Computed values

Formula & Symmetry & Theory & Longitudinal speed of sound in a polycrystal [km/s] & Transverse speed of sound in a polycrystal [km/s] & Elastic Debye temperature [K] \\
\hline
ordered In0.25Al0.75As0.25P0.25Sb0.5 & Cm & PET-MAD-S 1.6 (machine-learned potential) & 4.821 & 2.660 & 295.3 \\
Ba2SrMg6N6 & P-31m & DFT (PBEsol) & 6.463 & 3.877 & 516.3 \\
NbRhCo4 & F-43m & PET-OMat-S (machine-learned potential) & 5.680 & 2.978 & 428.1 \\
ordered In0.75Al0.25Sb0.25As0.75 & Pm & DFT (PBEsol) & 4.147 & 2.261 & 246.6 \\
Ga3AlPN3 & Pm & MACE-MPA-0 (machine-learned potential) & 6.226 & 3.528 & 491.8 \\
TaRhGe & F-43m & PET-OMat-S (machine-learned potential) & 4.988 & 2.258 & 290.3 \\
ordered FeAl0.25Ga0.75Ge & I4mm & DFT (PBEsol) & 5.893 & 3.385 & 464.4 \\
GaInNAs & Pmn21 & DFT (PBEsol) & 5.049 & 2.744 & 343.9 \\
NaLi2Lu3S6 & C2/m & DFT (PBEsol) & 4.324 & 2.568 & 314.0 \\
ScMo5 & Cmmm & DFT (PBEsol) & 6.186 & 3.280 & 434.8 \\
Ba4BiSb3O10 & P1 & hybrid DFT (HSE06) & 3.292 & 1.834 & 229.4 \\
Ba2Au2In & Immm & DFT (PBEsol) & 2.731 & 1.365 & 147.9 \\
ordered InSb0.75P0.25 & Cm & DFT (PBEsol) & 3.688 & 1.973 & 206.3 \\
B4As3P & Cm & DFT (PBEsol) & 8.344 & 5.369 & 744.9 \\
PtTe2 & Pa-3 & PET-OMAD-S (machine-learned potential) & 3.405 & 1.299 & 152.3 \\
Sr4As & Pm-3m & SevenNet-0 (machine-learned potential) & 3.455 & 1.722 & 158.0 \\
Ba4Po3S & Pm-3m & PET-MAD-S 1.6 (machine-learned potential) & 3.077 & 1.771 & 167.3 \\
HfTi2V6Mn3 & Immm & DFT (PBEsol) & 5.820 & 2.640 & 374.3 \\
ordered ScTe0.5Se0.5 & R3m & DFT (PBEsol) & 5.083 & 2.925 & 346.2 \\
Ag3SeO4F & P-43m & DFT (PBEsol) & 3.537 & 0.718 & 100.4 \\
MgTiZn2 & Fm-3m & MACE-MPA-0 (machine-learned potential) & 5.357 & 3.268 & 427.9 \\
Cu2PdSn & P4/mmm & DFT (PBEsol) & 4.548 & 2.117 & 291.2 \\
Ba5SrZrO8 & Immm & DFT (PBEsol) & 5.031 & 2.801 & 343.7 \\
Hf3TaN & Pm-3m & PET-OMAD-S (machine-learned potential) & 4.247 & 2.284 & 294.6 \\